DFT results

the gas-phase dissociative ionization e⁻ + AsOCl2 → AsOCl⁺ + Cl + 2 e⁻ by PBE0-D3(BJ)//ωB97X-D3(BJ) (remark: not checked against measurements) -> 0 K thermochemical threshold energy 12.06 eV
gas-phase dissociative ionization e⁻ + Rh(hfac)(cod) → Rh(cod) + hfac⁺ (rearranged) + 2 e⁻, cod: 1,5-cyclooctadiene, hfac: hexafluoroacetylacetonato by PBE0-D3(BJ)//ωB97X-D3(BJ) (remark: not checked against measurements) -> 0 K thermochemical threshold energy 14.70 eV
loss of F⁻ from SbF4 on gas-phase electron attachment to leave neutral SbF3 by PBE0-D3(BJ)//ωB97X-D3(BJ) (remark: not checked against measurements) -> 0 K thermochemical threshold energy -1.56 eV
gas-phase electron-impact dissociative ionization GeOI2 + e⁻ → O⁺ + GeI2 + 2e⁻ by r2SCAN-D4//ωB97X-D3(BJ) (remark: not checked against measurements) -> 0 K thermochemical threshold energy 17.37 eV
the gas-phase dissociative ionization e⁻ + InCl(OiPr) → InCl + OiPr⁺ (rearranged) + 2 e⁻ by B2GP-PLYP-D3(BJ)//ωB97X-D3(BJ) (remark: not checked against measurements) -> 0 K thermochemical threshold energy 6.75 eV
gas-phase dissociative ionization e⁻ + BF3(PMe3) → BF3 + PMe3⁺ + 2 e⁻ by B2GP-PLYP-D3(BJ)//ωB97X-D3(BJ) (remark: not checked against measurements) -> 0 K thermochemical threshold energy 8.35 eV
gas-phase dissociative ionization e⁻ + Hguan → (CH3)2NC(NH)NCH(CH3)2⁺ (rearranged) + iPr + 2 e⁻, parent molecule: N,N'-diisopropyl-N'',N''-dimethylguanidine by r2SCAN-D4//ωB97X-D3(BJ) -> 0 K thermochemical threshold energy 8.50 eV
gas-phase DEA reaction TiClBr3 + e⁻ → TiBr3⁻ + Cl by ωB97M-V//ωB97X-D3(BJ) (remark: not checked against measurements; unsure, as CCSD(T) disagrees) -> 0 K thermochemical threshold energy 1.15 eV
gas-phase electron-impact dissociative ionization MoCl4Br + e⁻ → Br⁺ + MoCl4 + 2e⁻ by r2SCAN-D4//ωB97X-D3(BJ) (remark: not checked against measurements) -> 0 K thermochemical threshold energy 13.32 eV
gas-phase ion-pair formation e⁻ + Ir(Me-amd)(C2H4) → Ir(Me-amd)⁻ (rearranged) + C2H4⁺ + e⁻, Me-amd: N,N'-dimethylacetamidinato by ωB97M-V//ωB97X-D3(BJ) (remark: not checked against measurements; includes a large, rough spin-orbit shift) -> 0 K thermochemical threshold energy 11.97 eV
gas-phase ion-pair formation e⁻ + ZnEtCl → ZnCl⁻ + C2H5⁺ + e⁻ by ωB97M-V//ωB97X-D3(BJ) (remark: not checked against measurements) -> 0 K thermochemical threshold energy 8.79 eV
gas-phase electron-impact dissociative ionization e + GaF2I → GaFI⁺ + F + 2e by r2SCAN-D4//ωB97X-D3(BJ) (remark: not checked against measurements) -> 0 K thermochemical threshold energy 13.26 eV
the gas-phase dissociative ionization e⁻ + Co(OAc) → Co + OAc⁺ (rearranged) + 2 e⁻ by r2SCAN-D4//ωB97X-D3(BJ) (remark: not checked against measurements) -> 0 K thermochemical threshold energy 11.55 eV
electron-impact fragmentation of RuI2(CO) gas into the anion RuI2⁻ and the cation CO⁺ by ωB97M-V//ωB97X-D3(BJ) (remark: not checked against measurements) -> 0 K thermochemical threshold energy 12.45 eV
the gas-phase dissociative electron attachment e⁻ + ZrH2Cl → ZrHCl⁻ + H by r2SCAN-D4//ωB97X-D3(BJ) (remark: not checked against measurements; a structure keeps a stray imaginary mode) -> 0 K thermochemical threshold energy 2.05 eV
gas-phase ion-pair formation e⁻ + AlMe(NEt2) → Al(NEt2)⁺ + CH3⁻ + e⁻ by r2SCAN-D4//ωB97X-D3(BJ) (remark: not checked against measurements) -> 0 K thermochemical threshold energy 9.24 eV
gas-phase DEA reaction SbI2 + e⁻ → SbI⁻ + I by B2GP-PLYP-D3(BJ)//ωB97X-D3(BJ) (remark: not checked against measurements) -> 0 K thermochemical threshold energy 0.46 eV
gas-phase electron-impact dissociative ionization TeF6 + e⁻ → F⁺ + TeF5 + 2e⁻ by PBE0-D3(BJ)//ωB97X-D3(BJ) (remark: not checked against measurements) -> 0 K thermochemical threshold energy 21.45 eV
gas-phase dissociative ionization e⁻ + MoMe(CO) → Mo(CO)⁺ + CH3 + 2 e⁻ by B2GP-PLYP-D3(BJ)//ωB97X-D3(BJ) (remark: not checked against measurements) -> 0 K thermochemical threshold energy 8.87 eV
electron ionization of gaseous GeCl3(NCO) with neutral loss of GeCl3 to leave NCO⁺ and 2 free electrons by ωB97M-V//ωB97X-D3(BJ) (remark: not checked against measurements) -> 0 K thermochemical threshold energy 15.52 eV
gas-phase dissociative electron attachment e⁻ + TaCl4(OPh) → TaCl4 + OPh⁻ by ωB97M-V//ωB97X-D3(BJ) (remark: not checked against measurements) -> 0 K thermochemical threshold energy 0.97 eV
gas-phase EI fragmentation pathway Co(CO)2(NO)(PH3) + e⁻ → [Co(CO)2(PH3)]⁺ + NO + 2e⁻ by ωB97M-V//ωB97X-D3(BJ) (remark: not checked against measurements; far from the other functionals; spin-contaminated) -> 0 K thermochemical threshold energy 7.86 eV
gas-phase ion-pair formation e⁻ + AlMe(SiH3) → AlMe⁺ + SiH3⁻ + e⁻ by B2GP-PLYP-D3(BJ)//ωB97X-D3(BJ) (remark: not checked against measurements) -> 0 K thermochemical threshold energy 7.89 eV
gas-phase electron-impact dissociative ionization B(NH2) + e⁻ → B⁺ + NH2 + 2e⁻ by B2GP-PLYP-D3(BJ)//ωB97X-D3(BJ) (remark: not checked against measurements) -> 0 K thermochemical threshold energy 13.97 eV